Simulation summary

1. Li6MgBr6Cl2 (Imm2): r2SCAN enthalpy of formation -1.82 eV per atom
2. GePdS₃ (C2/m, No. 12): r2SCAN electronic part of the relative permittivity at the r²SCAN level 5.02
3. B1 SbTb: r2SCAN enthalpy of formation -1.41 eV per atom
4. F₃LuNa₄O₂ (R3̄m, No. 166): r2SCAN magnetic moment 0.00 μB/atom
5. Be₃MgNi₄ (P4/mmm, No. 123): r2SCAN enthalpy of formation -0.35 eV per atom
6. CuK₂NbS₄ (Fddd, No. 70): the Bethe-Salpeter equation (on r2SCAN's bands) BSE binding energy of the lowest singlet exciton 1.006 eV, energy of the first bright exciton relative to the lowest singlet exciton 371 meV, total oscillator strength per unit volume of the lowest-energy bright exciton 0.14 per nm³, polarization-maximized oscillator strength of the lowest bright excitonic transition 0.4 per nm³, ΔE_ST 176.4 meV
7. CIrY (Pmmm, No. 47): r2SCAN+rVV10 calculated density 9.87 g cm⁻³, energy relative to competing phases 49 meV per atom, E_coh 7.14 eV per atom, Fermi-level density of states 0.46 per eV per atom
8. BiHOS (P2₁, No. 4): HSE06 theoretical VBM–CBM gap 2.42 eV